DFT results

With r2SCAN+rVV10, we obtain for K2Bi2PaS6 (C2/m, no. 12) an effective electron mass in the a direction of 0.72 m0, an electron effective mass along b of 1.2 m0 and an effective mass of electrons along the ab-plane normal of 50 m0.
Calculations on LiBeN2H5F4 (Pna21) with DFT (r2SCAN) yield a splitting of the top two valence bands of 0.00 eV.